Simulation summary

| compound | space group | functional | result |
|---|---|---|---|
| MgNiO5S | C2/c | r²SCAN+U | formation energy -1.87 eV/atom |
| NbRhSi | Pnma | r2SCAN | density 8.47 g/cm³; cohesive energy 6.45 eV/atom; states at Fermi level 0.19 per eV per atom |